Calculated properties

| compound | space group | method | remark | excess enthalpy over a mechanical mixture of Fm-3m SrO and Fm-3m SrSe [meV/atom] |
|---|---|---|---|---|
| Sr<sub>4</sub>SeO<sub>3</sub> | Pm-3m | PET-OMAD-S (machine-learned potential) | doubtful: the cell and its end members may not have kept one structure | 332.4 |